First-principles data

## gas-phase reaction ZrCl2(NMe2)2 → ZrCl(NMe2)2 + Cl
PBE0-D3(BJ) results
reactant Zr-Cl distance to the leaving group: 2.387 angstrom
summed Wiberg-Mayer bond order to the departing ligand: 0.86
relaxed stretching force constant of the bond being broken: 196 N/m
Bader fragment charge of the leaving ligand before dissociation: -0.69 e
electronic dissociation energy to frozen fragments: 530 kJ mol⁻¹